| Formula | Space group | Case | Theory | Remark | Result |
|---|---|---|---|---|---|
| Ti₂TaNbGe₂ | P4̄m2 | - | rev-vdW-DF2 | - | near-Fermi-level density of states (DOS, window half-width ≈ 0.2 eV) 0.613 states/eV per atom |
| PdTe₂ | Pnnm | - | r2SCAN | - | near-Fermi-level density of states (DOS, window half-width ≈ 0.2 eV) 0.517 states/eV per atom |
| PdAu₄Sn | C2/m | - | r2SCAN | - | near-Fermi-level density of states (DOS, window half-width ≈ 0.2 eV) 0.319 states/eV per atom |
| RuPdP | F-43m | - | r2SCAN | - | near-Fermi-level density of states (DOS, window half-width ≈ 0.2 eV) 0.388 states/eV per atom; average vF 7.287 10⁵ m/s; intraband plasma frequency ωp (isotropic average) 6.290 eV; direction-averaged ρλ 9.675 10⁻¹⁶ Ω m² |
| CaYPd₄Zn₂ | P6̄m2 | - | SCAN | - | near-Fermi-level density of states (DOS, window half-width ≈ 0.2 eV) 0.379 states/eV per atom |
| Ag₃NiAl₄ | P4/mmm | - | PBEsol | - | near-Fermi-level density of states (DOS, window half-width ≈ 0.2 eV) 0.333 states/eV per atom; elastic tensor component C11 151.1 GPa; elastic tensor component C12 114.1 GPa; elastic tensor component C13 97.27 GPa; elastic tensor component C33 124.0 GPa; elastic tensor component C44 -7.21 GPa |
| Ti₂InGa | P4/mmm | on the lattice of Ti2InAl | LAK | - | near-Fermi-level density of states (DOS, window half-width ≈ 0.2 eV) 0.641 states/eV per atom; average vF 3.765 10⁵ m/s |
| TiMoGe₂Si₂ | Amm2 | +2% uniaxial strain along [001], other dimensions held | r2SCAN | - | near-Fermi-level density of states (DOS, window half-width ≈ 0.2 eV) 0.405 states/eV per atom; ΔE vs. the undeformed cell 6.072 meV atom⁻¹; applied uniaxial stress (σ > 0 for tension) 6.570 GPa |
| TiNbMoAl | P4mm | +1.8% shear strain between [001] and [110] | r2SCAN | - | near-Fermi-level density of states (DOS, window half-width ≈ 0.2 eV) 0.470 states/eV per atom; average vF 2.886 10⁵ m/s; ΔE vs. the undeformed cell 1.365 meV atom⁻¹; stress in shear 1.429 GPa |
| B11 TiAg | - | - | r2SCAN+D3(BJ)-ATM | doubtful | near-Fermi-level density of states (DOS, window half-width ≈ 0.2 eV) 0.495 states/eV per atom; average vF 2.732 10⁵ m/s |
| MnP-type WP | Pnma | +2% uniaxial strain along [100] | r2SCAN+SOC | - | near-Fermi-level density of states (DOS, window half-width ≈ 0.2 eV) 0.395 states/eV per atom; ΔE vs. the undeformed cell 4.142 meV atom⁻¹; applied uniaxial stress (σ > 0 for tension) 4.370 GPa |
| BaCaCuAl | R3m | on the lattice of BaCaCuGa | r2SCAN+rVV10 | - | near-Fermi-level density of states (DOS, window half-width ≈ 0.2 eV) 0.817 states/eV per atom; average vF 3.290 10⁵ m/s |
| TaTiGe₂Si₂ | Amm2 | - | LDA | - | near-Fermi-level density of states (DOS, window half-width ≈ 0.2 eV) 0.508 states/eV per atom |
| Ru3Pt | Pm-3m | - | HSEsol | - | near-Fermi-level density of states (DOS, window half-width ≈ 0.2 eV) 0.720 states/eV per atom; average vF 7.742 10⁵ m/s |
| La₂Cu | R3̄m | - | r2SCAN | - | near-Fermi-level density of states (DOS, window half-width ≈ 0.2 eV) 1.325 states/eV per atom; average vF 3.131 10⁵ m/s; intraband plasma frequency ωp (isotropic average) 4.136 eV; Drude plasma frequency for light polarized in the basal plane 3.757 eV; c-axis Drude plasma frequency 4.806 eV; direction-averaged ρλ 11.32 10⁻¹⁶ Ω m² |
| La₂InGa₃Al₄ | Amm2 | +1.6% uniaxial strain along [001] | r2SCAN | - | near-Fermi-level density of states (DOS, window half-width ≈ 0.2 eV) 0.485 states/eV per atom; ΔE vs. the undeformed cell 1.003 meV atom⁻¹; applied uniaxial stress (σ > 0 for tension) 0.873 GPa |